Crystal; Case; Theory; Remark; Mean polar angle of the tail axes w.r.t. the surface normal [deg]
bare anatase TiO2(101) slab; ordered monolayer of the phosphonic acid C12H27O3P (R-PO(OH)2 → RPO3H* + H*, R = dodecyl, H* on a surface anion), grafting density 3.45 molecules/nm², 2 per simulation cell; rev-vdW-DF2; "this kind of calculation missed its lab check; such tilts were far too large"; 53